| Formula | Case | Method | Remark | Initial-state oxygen 1s core-electron binding energy minus its mean value in the film without defects [eV] | Initial-state oxygen 1s core-electron binding energy minus that of the same atom without the defect [eV] |
|---|---|---|---|---|---|
| a-InGaZnO4 | O atom (bonded to 2 In, 1 Ga and 1 Zn; 3.29 Å from the defect) at an O vacancy (charge 0; the missing O was bonded to 3 In and 1 Ga; nearest metals Ga at 1.4 Å, In at 1.9 Å, In at 2.2 Å, In at 2.6 Å and Ga at 3.4 Å) | r2SCAN | not checked against measurements; a learned potential made the glass; with the core hole its sign may differ | 0.64 | -0.04 |